At the DD-PBE0 on HSE06 geometries level, a Mn–As defect pair (Mn_Ga–As_N) in wurtzite gallium mononitride [P6₃mc, hexagonal] (charge 0, spin 2, about C3v symmetry, nucleus: Ga with 4 N at 1.94 to 2.01 Å, 4.55 Å from the atom with the most spin) shows a quadrupole coupling eQVzz/h of ⁶⁹Ga of 14.1 MHz and a net spin on the atom (in its Voronoi cell) of 0.002 electrons.

At the r²SCAN ΔSCF on r²SCAN+rVV10 geometries level, a surface Ti atom (bonded to 8 Si, and to N of the adsorbate; 0.1 Å above the adsorbate-free surface's top heavy atom; one of 2 alike) beside intact adsorbed Ti(NMe2)4 on bare C54-phase TiSi₂(001) (adsorbed at an areal density of 0.64/nm²) (remark: its lab check passed, but had no case like this; the thin slab distorts; the surface is metastable, as it has a lower form; partly dissociated, with a bond stretched by over 18%; its calibration, in a metal, may not carry over) shows a core-level Ti 2p3/2 binding energy (from the Fermi level, calibrated to one measured line) of 454.19 eV.

According to ωB97M-V/C-PCM//B3LYP-D4, aqueous-phase Si–N bond scission via acidic hydrolysis with H₃O⁺ at the SiF₂-NH site of a SiF₂NH(SiH₂NH)₃ ring cluster representing silicon nitride (1 M etchant, 3 more waters treated explicitly, associative channel) (remark: this method missed its lab check; in ωB97M-V/SMD it lies below a neighboring minimum, so is no barrier from that side) has a Gibbs energy of the second transition state relative to the separated reactants (H transfer, 25 °C) of 19.6 kJ/mol.

At the r2SCAN level, the Cu interstitial in alpha-aluminium oxide (net magnetization 1 μB (q = 0), 0 μB (q = -1), metastable geometry for q = 0) (remark: one charge is never the lowest (negative U); one vibration describes it poorly; such values missed their lab check) shows a Huang Rhys factor (charge 0, from the geometry of charge -1) of 61, an effective phonon energy (charge 0, along the 0/-1 configuration coordinate) of 33 meV, an effective phonon energy (charge -1, along the 0/-1 configuration coordinate) of 49 meV and an emission width at 0 K (hole capture at charge -1) of 0.67 eV.